one-shot HSE06 on r2SCAN+rVV10 orbitals and geometries gives a freestanding HfO₂ membrane with (100) faces and 6 cation layers, derived from the polar oIII polymorph (Pca2_1) (polar axis c, 1×2 cell, bare, doped with 2 N for O and 1 O vacancy per 51 Å² cell, dopants in the middle layers) (remark: not checked against measurements; the doped film is only metastable; the k-mesh can miss a band edge) a depth of the valence band maximum below the higher of the two surface vacuum levels of 7.95 eV, an IP (surface with the lower vacuum level) of 7.78 eV, an E_vac − E_CBM at the surface with the higher vacuum level of 3.18 eV, an EA (lower-vacuum-level face) of 3.01 eV and a computed bandgap (counting any surface states) of 4.77 eV.